α-quartz SiO₂(0001) surface with 9.7 geminal OH groups per nm², etch step (*O)SiF3 + CH3F(g) → *OCH3 + SiF4(g) (CH3F breaking the last Si-O back bond; once the site has reacted with 1 HF), 1.44 nm² supercell / HSE06-D3(BJ)//r2SCAN+rVV10 (remark: other bonds change too) / computed E_g (thin slab with surface states, after the step, any gaseous product desorbed): 7.17 eV / vacuum-referenced energy of the slab's highest occupied state after reaction and desorption of any volatile product: -8.60 eV / lowest unoccupied orbital energy ε_LUMO of the slab relative to E_vac (post-step, any volatile product removed): -1.43 eV
hydrogen-terminated 4H-SiC(112̄0) surface, reaction SiH4(g) + H* → SiH3* + H2(g) (exchange with a surface group; the molecule's Si atom gives one of its own H atoms to the leaving group, and takes the surface's) at a surface Si atom, 1.07 nm² surface cell / HSE06-D3(BJ)//r2SCAN+rVV10 (remark: its k-points omit Γ, so the gap may be too wide) / computed initial band gap E_g of the thin slab with its surface states: 4.53 eV / vacuum-referenced highest occupied level of the unreacted slab: -5.99 eV / lowest unoccupied energy level of the starting slab with respect to vacuum: -1.46 eV / computed post-reaction bandgap of the thin slab with surface states included and any volatile product desorbed: 4.52 eV / E_HOMO − E_vac of the slab after the reaction step with any gaseous product removed: -6.12 eV / lowest unoccupied orbital energy of the slab on the vacuum scale after the step, once any gaseous product has left: -1.60 eV
(2×1)-reconstructed Si(100) surface with each dimer atom capped by a single Cl, etch step (*Si)2(*SiCl)SiCl + ClF(g) → (*Si)2SiClF + *SiCl2 (ClF breaking the Si-Si dimer bond), 1.18 nm² supercell / r2SCAN+rVV10 (remark: its k-points omit Γ, so the gap may be too wide) / computed energy gap E_g of the thin slab with its surface states prior to the reaction: 1.51 eV / computed E_g of the thin slab at the TS, surface states included: 1.27 eV
otherwise clean GaP(110), reaction AsH3(g) + CH3* → AsH2* + CH4(g) (exchange with a surface group; the molecule's H atom bonds to the surface group's C atom, and the rest of the molecule stays on the surface) at a surface Ga atom, a neighbouring P bears H, 1.25 nm² cell / HSE06-D3(BJ)//r2SCAN+rVV10 (remark: its k-points omit Γ, so the gap may be too wide) / computed initial band gap E_g of the thin slab with its surface states: 2.38 eV / vacuum-referenced highest occupied level of the unreacted slab: -5.88 eV / lowest unoccupied energy level of the starting slab with respect to vacuum: -3.49 eV / computed thin-slab E_g at the TS including surface states: 2.48 eV / computed post-reaction bandgap of the thin slab with surface states included and any volatile product desorbed: 2.35 eV / E_HOMO − E_vac of the slab after the reaction step with any gaseous product removed: -5.99 eV
otherwise H-terminated Si(110), reaction GeCl3* + H* → GeCl2* + HCl(g) (elimination from an adsorbed fragment; the group's Cl leaves with the other site's H, and its Ge atom bonds to that site) at two bonded surface atoms (Ge-GeCl3 and Ge-H), 1.25 nm² surface cell / HSE06-D3(BJ)//r2SCAN+rVV10 (remark: its k-points omit Γ, so the gap may be too wide) / computed initial band gap E_g of the thin slab with its surface states: 2.48 eV / vacuum-referenced highest occupied level of the unreacted slab: -6.26 eV / lowest unoccupied energy level of the starting slab with respect to vacuum: -3.78 eV / computed post-reaction bandgap of the thin slab with surface states included and any volatile product desorbed: 2.05 eV / E_HOMO − E_vac of the slab after the reaction step with any gaseous product removed: -6.02 eV / lowest unoccupied orbital energy of the slab on the vacuum scale after the step, once any gaseous product has left: -3.97 eV
β-Si₃N₄(0001) surface with 6.0 NH₂/nm² and 6.0 NH/nm², reaction N-H* + In(acac)3 → N-In(acac)2* + Hacac (first ligand exchange), 1.50 nm² surface cell / r2SCAN+rVV10 / computed initial band gap E_g of the thin slab with its surface states: 3.70 eV / computed post-reaction bandgap of the thin slab with surface states included and any volatile product desorbed: 1.90 eV
α-Al₂O₃(0001) hydroxylated to 15.3 bridging OH/nm², reaction O-H* + Si(NMe2)4 → O-Si(NMe2)3* + HNMe2 (first ligand exchange), 1.37 nm² surface cell / HSE06-D3(BJ)//r2SCAN+rVV10 / computed initial band gap E_g of the thin slab with its surface states: 5.60 eV / vacuum-referenced highest occupied level of the unreacted slab: -6.36 eV / lowest unoccupied energy level of the starting slab with respect to vacuum: -0.76 eV / computed thin-slab E_g at the TS including surface states: 4.07 eV / computed post-reaction bandgap of the thin slab with surface states included and any volatile product desorbed: 4.55 eV / E_HOMO − E_vac of the slab after the reaction step with any gaseous product removed: -5.26 eV
clean (1̄11) face of m-ZrO₂, reaction AlMe2(OiPr) → AlMe(OiPr)* + Me* (dissociative adsorption), 1.33 nm² surface cell / r2SCAN+rVV10 / computed initial band gap E_g of the thin slab with its surface states: 4.16 eV / computed thin-slab E_g at the TS including surface states: 3.54 eV / computed thin-slab band gap including surface states with the products adsorbed: 2.93 eV